dissociation of adsorbed BF<sub>2</sub> into adsorbed BF and F on Mo(110)
functional: rev-vdW-DF2
TS F···B distance (bond cleavage): 1.86 Å
abs(ν<sub>imag</sub>) at the TS, rigid slab: 268 1/cm
net Bader charge of the adsorbate at the transition state: -0.87 e
zero-point energy correction to the forward activation energy: -0.05 eV